r2SCAN-D4/SMD//B3LYP-D4 predicts that H₃O⁺-assisted hydrolysis of the Mo–N bond of MoO₂(OH)-NHMoO₂OH (a model cluster for the oxidized molybdenum nitride surface) in water (3 extra explicit H2O, [etchant] = 1 M, hydrolysis pathway) (remark: this method missed its lab check; includes the metal's uptake of water; the metal may hold too few waters; forms with a further bridge, which can be much lower, were left out) has a Gibbs energy of the reactant complex relative to the separated reactants (25 °C) of -6.1 kJ/mol, a Gibbs energy of the transition state relative to the separated reactants (Mo-N breaks, 25 °C) of 24.3 kJ/mol and a Gibbs energy of the product complex relative to the separated reactants (25 °C) of -62.7 kJ/mol.

PBEsol at r2SCAN's lattice gives titanium replacing indium adjacent to the oxygen self-interstitial (Ti_In–Oᵢ) in bixbyite In₂O₃ (defect charge -1, C1 point symmetry) a bond length O-Ti (at the defect) of 1.794 Å.

HSE06 on r2SCAN geometries predicts that an In atom (with a share of the trapped electrons; neighbours O at 2.10, 2.19, 2.25 and 2.30 Å; nearest metal Ga at 2.67 Å; 1.52 Å from the defect) at an O vacancy with one H 3.5 Å away (charge -1; as H on metal; the missing O was bonded to 1 In and 2 Ga; the metals nearest to the vacant site are In at 1.5 Å, Ga at 1.7 Å, In at 2.6 Å, Ga at 2.9 Å and Ga at 3.2 Å) in non-crystalline In–Ga–Zn oxide with [In]:[Ga]:[Zn] = 1:2:1 (remark: such values missed their lab check, which had only other elements; a learned potential made the glass; metals trap two of the electrons, and in HSE06 such forms are almost never as stable as charge +1) has a quadrupole coupling C_Q of ¹¹⁵In of -388 MHz and a field-gradient asymmetry η of 0.29.

PBEsol on rescaled r2SCAN geometries predicts that an interstitial fluorine atom (Fᵢ) in NiSi₂ (nickel silicide) (space group Fm3̄m) (P_F₂ = 1 bar, solid solution only, compounds not considered) (remark: not checked against measurements; beyond the dilute limit, so only a formal value) has a log10 of the solubility in F atoms per host atom (100 °C) of 2.9, a log10 of the solubility in F atoms per host atom (400 °C) of -0.3 and a log10 of the solubility in F atoms per host atom (800 °C) of -1.7.

DD-RSH-CAM gives tin replacing phosphorus (Sn_P) in InAl₃P₄ (indium aluminum phosphide) (space group P4̄3m) (ordered alloy) a distance from the Sn atom to its nearest neighbour, Al (charge +2) of 2.64 Å, a displacement of the Sn atom from the lattice site (charge +2) of 0.35 Å, a distance from the Sn atom to its nearest neighbour, Al (charge +1) of 2.61 Å, a displacement of the Sn atom from the lattice site (charge +1) of 0.24 Å, a distance from the Sn atom to its nearest neighbour, Al (charge 0) of 2.58 Å and a displacement of the Sn atom from the lattice site (charge 0) of 0.10 Å.

r2SCAN ΔSCF on r2SCAN+rVV10 geometries gives a C atom (bonded to O and 2 C, and to Ti of the surface) of intact adsorbed hexafluoroacetylacetone (enol) on NH-terminated TiN(111) (1 ML of NH on the sites of the next N layer) (surface concentration Γ = 1.08 nm⁻²) (remark: not checked against measurements; an idealized termination; a bond of the surface opens) a core-level C 1s binding-energy shift (relative to C bonded to O and 2 C in gaseous Hhfac, 1.31, 1.36 and 1.52 Å from its heavy neighbours, after adding the adsorbate-free surface's work function) of -6.23 eV, an initial-state part of the C 1s shift (relative to C bonded to O and 2 C in gaseous Hhfac, 1.31, 1.36 and 1.52 Å from its heavy neighbours, after adding the adsorbate-free surface's work function) of -4.14 eV and a final-state (screening) part of the C 1s shift (relative to C bonded to O and 2 C in gaseous Hhfac, 1.31, 1.36 and 1.52 Å from its heavy neighbours, after adding the adsorbate-free surface's work function) of -2.09 eV.

HSE06 predicts that carbon replacing nitrogen adjacent to carbon replacing nitrogen (C_N–C_N) in hexagonal BN (at the measured lattice, charge -1, spin 1/2, about C2v symmetry, nucleus: B with 3 N at 1.43 to 1.46 Å, 2.91 Å from the atom with the most spin, mean of 2 alike) (remark: in a test radical the isotropic part was over 25% off the all-electron value) has an isotropic ¹¹B hyperfine coupling a of -1.47 MHz and an axial ¹¹B hyperfine coupling b (A∥ = a + 2b) of 0.41 MHz.

rev-vdW-DF2//r2SCAN+rVV10 predicts that the ligand transfer F* + SiI4 → I* + SiFI3, which hands I to a top La atom (originally bonded to 9 F) on LaF₃(0001) (1.33 nm² supercell) (remark: not checked against measurements; other bonds change too) has a reaction energy (from the separated reactants to the separated products) of -0.55 eV, a reaction energy (from the separated reactants to the adsorbed products, before desorption) of -1.22 eV and a desorption energy of the gaseous product of 0.67 eV.